{"formula": "MgCdW2O6", "sg": "R3, no. 146", "xc": "PBE", "cell volume per atom [Å3/atom]": 11.7}